DFT results

BaCuInH6 in F-43m
functional: PET-OMat-S (machine-learned potential)
remark: without LO-TO splitting
top zone-centre optical mode: 985 cm⁻¹

ordered AlAs0.5Sb0.5 in No. 156
functional: GGA-PBEsol
remark: without LO-TO splitting
top zone-centre optical mode: 368 cm⁻¹